First-principles data

Calculations on the reaction CoCp(CO)2 → Co(C5H5)(CO)* + CO (CoCp(CO)2 = dicarbonyl(cyclopentadienyl)cobalt) on TiN(111), with a full layer of O in the places of the next N, and H on one O in three (0.93 nm² cell, gas at 10 Pa) with transition-state theory on r²SCAN+rVV10 (remark: this method missed its lab check on sticking probabilities; a lower path may exist; a structure isn't fully relaxed; with estimated vibrations) yield a log10 of the pre-exponential factor for the reaction from the adsorbed state in s⁻¹ at 250 °C of 13.0 and a common logarithm of the forward reaction rate coefficient (per second, from the adsorbed state) at 250 °C of -5.3.